{"compound": "a free-standing (111) film of 6 cation layers cut from polar orthorhombic (Pca21) HfO2", "system": "polar axis c, with 1 × (OH⁻ added on the positive face and H⁺ added on the negative face), doped with 1 Ti for Hf per 45 Å² cell, dopants in the outermost cation layer at the polarization's negative face", "method": "r2SCAN+rVV10", "remark": "not checked against measurements", "dopant formation energy with rutile TiO2 as source and monoclinic HfO2 as sink [eV per Ti]": 0.104}